Calculated properties

Within PET-OMAD-S (machine-learned potential), Ga₂Al₂NAs₃ (Pm, monoclinic) is found to have a cell volume per atom of 19.3 Å^3/atom.